Within DFT-r2SCAN, MgSn2O5 (Cmcm) is found to have a lightest principal electron mass of 0.30 m₀, an electron effective mass in the heaviest direction of 0.32 m₀, an interband spacing to the next-higher band at the electron band edge of 2.27 eV, a minimum energy separation to the next conduction band for states near the CBM of 1.95 eV, an energy of the lowest opposite-spin conduction state above the conduction band minimum of 0.00 eV and a lowest hole effective mass in any crystal direction of 0.72 m₀.